Simulation summary

We ran r²SCAN on La2GeMoO8 in I-4, No. 82 and found that its max. polar LO freq. is 884 1/cm.